First-principles data

(2×2)-O/Ru(0001) (0.25 ML, hcp hollow), surface Ru atom (bonded to H and 9 Ru; 1.2 Å below the adsorbate-free surface's top heavy atom) beside intact adsorbed GaMe3, coverage 0.99 per nm² / RPBE ΔSCF on r2SCAN+rVV10 geometries (remark: its lab check passed, but had no case like this; at best metastable, as a reacted form is lower) / EB(Ru 3d5/2) (EF = 0, calibrated to one experimental line): 279.61 eV / Ru 3d5/2 BE shift from the substrate signal: -0.38 eV
pristine RuAl (110) facet, surface Ru atom (bonded to 6 Al and 4 Ru, and to Cl and Ga of the adsorbate; 0.2 Å above the adsorbate-free surface's top heavy atom) beside reacted GaCl3 (split into ClGa (on Ru) and 2 × Cl (on Al and Ru)), coverage 1.00 per nm² / PBEsol ΔSCF on r2SCAN+rVV10 geometries (remark: its lab check passed, but had no case like this; its calibration, in a metal, may not carry over; other products may be lower) / EB(Ru 3d5/2) (EF = 0, calibrated to one experimental line): 278.81 eV